Calculated properties

compound	symmetry	method	calculated smallest direct gap [eV]	calculated E<sub>g</sub> (with SOC) [eV]
YP5O14	C2/c	HSE	7.56	7.50